Simulation summary

* clean TiN(100), reaction ZnEt2 → C4H9Zn* + H* (by C-H scission, on the surface's metal atoms; ZnEt2 = diethylzinc), 1.16 nm² supercell, gas pressure 10 Pa: transition-state theory on r²SCAN+rVV10 (remark: this method missed its lab check on sticking probabilities; assumes that the H is carried off) log10 of the net rate per site in s⁻¹ at 150 °C, ignoring competing reactions -6.8, log10 of the net rate per site in s⁻¹ at 250 °C, ignoring competing reactions -4.6, log10 of the net rate per site in s⁻¹ at 350 °C, ignoring competing reactions -4.0, log10 of the net rate per site in s⁻¹ at 450 °C, ignoring competing reactions -3.4
* rutile tin dioxide [P4_2/mnm], defect pair of the tin vacancy and a hydrogen interstitial (V_Sn–H_i), charge -2, spin 1/2, about C1 symmetry, nucleus: Sn with 6 O at 2.02 to 2.07 Å, 2.07 Å from the atom with the most spin: DD-PBE0 on HSE06 geometries atomic spin population (Voronoi partitioning) -0.007 electrons
* Q³ α-cristobalite SiO2(101) surface (4.9 SiOH nm⁻²), band of the Hf-N stretch of N bonded to two C and Hf (mixed with the rock of CH3 bonded to C; skeletal bend at N bonded to two C and Hf; the highest in wavenumber of 3 such; one mode per cell) at the reacting site after the step O-H* + Hf(NEtMe)4 → O-Hf(NEtMe)3* + HNEtMe, 1.6 nm² supercell: r²SCAN+rVV10 (remark: the product may have lower forms) ⟨d⟩ of the stretching bonds 2.028 Å, bond-parallel Cartesian force constant k∥ between the two bonded atoms 17.6 eV/Å², fraction of the band's vibrational character from the assigned motion 27 %
* interstitial oxygen in amorphous gallium zinc oxide (Ga:Zn = 5:1), at a site where it rests at charge 0 as a peroxide ion, with O bonded to Ga at 1.84 Å, and O bonded to Ga at 1.87 Å, Ga at 1.93 Å, Fermi level at the conduction band minimum, against ½O2: HSE06 (remark: a learned potential made the glass; not checked against measurements, and a related check on crystals missed; one site in one model) defect formation energy E^f[X^q] for q = 0 1.36 eV, defect formation energy E^f[X^q] for q = -2 -1.93 eV